First-principles data

compound; case; method; remark; result
first transition state in the aqueous cleavage of the Nb-N bond of NbO(OH)2-NHNbO(OH)2 (a cluster model of the oxidised surface of a nitride of Nb) by F⁻; "3 further explicit waters, etchant at 1 mol/L, a path on which the metal first binds the new group; at this point: Nb-F forms"; B3LYP-D4/C-PCM; -; magnitude of the imaginary frequency 103 cm-1
saddle point for the gas-phase RhF6 + CH3OH → Rh(CH3O)F5 + HF protonolysis reaction; quartet path; ωB97X-D3(BJ); a structure keeps a stray imaginary mode; "magnitude of the imaginary frequency 108 cm-1; total Hirshfeld charge on the first reactant's atoms -0.24 e; net spin population on the first reactant's atoms 2.00"
transition structure for forming SiHCl2 and GeH3Cl from SiHCl3 and GeH3 by gas-phase abstraction; doublet path; ωB97X-D3(BJ); -; "magnitude of the imaginary frequency 405 cm-1; Si-Ge distance (additional bond between the two reactants) 4.78 Å; Si-Ge Mayer bond order (additional bond between the two reactants) 0.15; total Hirshfeld charge on the first reactant's atoms -0.12 e; net spin population on the first reactant's atoms 0.62"
saddle point for the gas-phase AlCl3 + PH3 → Al(PH2)Cl2 + HCl protonolysis reaction; singlet path; ωB97X-D3(BJ); -; "magnitude of the imaginary frequency 602 cm-1; total Hirshfeld charge on the first reactant's atoms -0.10 e"
the second transition state in the aqueous cleavage of the In-N bond of In(OH)2(H2O)-NHIn(OH)2(H2O) (a cluster model of InN) by F⁻; "3 further explicit waters, etchant at 1 mol/L, a path on which the metal first binds the new group; at this point: In-N breaks"; B3LYP-D4/C-PCM; -; magnitude of the imaginary frequency 148 cm-1
transition state of the gas-phase oxygen transfer Rh(C2H4)2(acac) + N2O → RhO(C2H4)2(acac) + N2; "singlet path; acac: acetylacetonate"; ωB97X-D3(BJ); spin-contaminated; "magnitude of the imaginary frequency 656 cm-1; total Hirshfeld charge on the first reactant's atoms 0.38 e; magnitude of the net spin population on the first reactant's atoms 0.63"
transition state of the gas-phase ligand exchange Ir(acac)(cod) + AlCl3 → Ir(cod)Cl + Al(acac)Cl2; "singlet path, step 2 of 2; acac: acetylacetonate, cod: 1,5-cyclooctadiene"; ωB97X-D3(BJ); -; "magnitude of the imaginary frequency 55 cm-1; Ir-Cl distance (additional bond between the two reactants) 3.02 Å; Ir-Cl Mayer bond order (additional bond between the two reactants) 0.15; total Hirshfeld charge on the first reactant's atoms 0.25 e"
transition state of the gas-phase ligand exchange NiCl2 + SiH3N(CH3)2 → Ni(N(CH3)2)Cl + SiH3Cl; triplet path; ωB97X-D3(BJ); -; "magnitude of the imaginary frequency 153 cm-1; total Hirshfeld charge on the first reactant's atoms -0.04 e; net spin population on the first reactant's atoms 1.74"